First-principles data

crystal & theory & remark & result \\
\hline
crystalline AgNi on top of amorphous HfO$_{2}$, interfacial oxygen 2 nm⁻² & r2SCAN & a learned potential made the glass; this method failed its lab check & effective work function 4.870 eV \\
crystalline TaZrN$_{2}$ on top of amorphous ZrO$_{2}$ & r2SCAN & a learned potential made the glass; this method failed its lab check & effective work function 4.131 eV \\
crystalline MoWN$_{2}$ on top of amorphous HfO$_{2}$, interfacial oxygen 2 nm⁻² & r2SCAN & a learned potential made the glass; this method failed its lab check & effective work function 4.405 eV \\
FePd on top of amorphous SiO$_{2}$ & r2SCAN & a learned potential made the glass & effective work function 4.475 eV; work function of the parted electrode 4.604 eV; unrelaxed work of separation 0.540 J/m² \\
Fe$_{3}$Al on top of amorphous SiO$_{2}$ & r2SCAN & a learned potential made the glass & effective work function 3.929 eV; work function of the parted electrode 4.207 eV; unrelaxed work of separation 0.909 J/m² \\
Mo$_{3}$Ag on top of amorphous SiO$_{2}$ & r2SCAN & a learned potential made the glass & effective work function 3.963 eV; work function of the parted electrode 3.995 eV; unrelaxed work of separation 0.724 J/m² \\
AuSi on top of amorphous Al$_{2}$O$_{3}$ & r2SCAN & a learned potential made the glass; this method failed a lab check: effective work function on HfO₂ & effective work function 4.366 eV \\
largely disordered LaTc on top of amorphous Al$_{2}$O$_{3}$, interfacial oxygen 4.5 nm⁻² & r2SCAN & a learned potential made the glass; this method failed its lab check & effective work function 2.979 eV \\